Compound & Symmetry & Case & Method & Remark & Result \\
\hline
2H-TaS$_2$ & - & nanosheet, N = 2 layers & PBE+D3(BJ) & - & average nearest-neighbor distance ⟨d$_{NN}$⟩ 2.470 Å; geometric thickness (center to center of the outermost atoms) 9.178 Å; average interlayer spacing 6.035 Å \\
RhAsI & P3m1 & - & PBE+D3(BJ) & doubtful & c lattice constant 5.327 Å \\
Hf$_2$Zr$_2$AuCu & C2/m & - & PBEsol & - & lattice parameter a 11.70 Å; lattice parameter b 3.211 Å; c lattice constant 6.429 Å; calculated density 11.43 g cm⁻³; average nearest-neighbor distance ⟨d$_{NN}$⟩ 2.872 Å; lattice angle β of the conventional cell 105.7 ° \\
AuCuSn$_2$ & P$\bar{3}$m1 & - & MACE-MPA-0 (machine-learned potential) & - & volume per atom 21.5 A^3/atom \\